Calculated properties

[optB88-vdW//rev-vdW-DF2] SiH2Cl2(ads) → SiH2Cl(ads) + Cl(ads) on Si-terminated NbSi2(10-12), N(CH3)2-precovered at 3.9 nm⁻², 1.53 nm² cell (remark: not checked against measurements; an adsorbed state may be short-lived; it may split as it lands; the surface itself rearranges): reaction energy (each species adsorbed separately) = -0.68 eV
[DFT-r2SCAN] O diffusion along the Σ7 (21-30)[0001] symmetric tilt grain boundary in hcp Ru (remark: this method missed its lab check): migration barrier of the interstitial O (along [0001]) = 0.70 eV, migration barrier of the interstitial O (along [4-510]) = 2.26 eV